DFT results

the gas-phase reaction Zr(MeCp)(OiPr)3 → Zr(MeCp)H(OiPr)2 + Me2CO was studied in r2SCAN-D4//ωB97M-V (remark: not checked against measurements; the saddle lies below the separated products), where its enthalpy of activation at 298 K (one step) equals 181.2 kJ mol⁻¹.
Within r2SCAN+rVV10, the Rh(111)/double-layer graphene coincidence interface containing Cl (one solute atom per 0.81 nm², matched at 13:16 surface cells, rotated by 13.9°, graphene strained by -1.6% and -1.6%) (remark: the same calculation in r2SCAN missed its lab check; an idealized interface, with no sites tried inside the graphene; the host has moments that may be an artifact) is found to have a Rice-Wang strengthening energy per solute atom (negative if embrittling) with the solute on the graphene fracture surface of 0.68 eV and a change in the work of separation per area (solute on the graphene fracture surface) of 0.13 J/m².